Simulation summary

| compound | space group | case | method | remark | result |
|---|---|---|---|---|---|
| nickel monoaluminide (NiAl) | Pm-3m | Cl randomly substituted for Ni, 2.8 per 100 lattice sites, or 6% of the Ni sites | DFT (PBEsol) | - | typical distance from Cl to the nearest Cl 4.94 Å; typical distance from Cl to the nearest Ni 2.61 Å; typical distance from Cl to the nearest Al 2.40 Å; typical distance from Ni to the nearest Ni 2.80 Å; typical distance from Ni to the nearest Al 2.43 Å; typical distance from Al to the nearest Al 2.80 Å |
| Al3Zr | I4/mmm | randomly placed Cl atoms on Zr sites, D023 structure, 5.8 per 100 lattice sites, or 23% of the Zr sites | DFT (PBEsol) | many defects may have changed form on relaxing | typical distance from Cl to the nearest Cl 3.14 Å; typical distance from Cl to the nearest Zr 4.08 Å; typical distance from Cl to the nearest Al 2.41 Å; typical distance from Zr to the nearest Zr 3.99 Å; typical distance from Zr to the nearest Al 2.82 Å; typical distance from Al to the nearest Al 2.77 Å |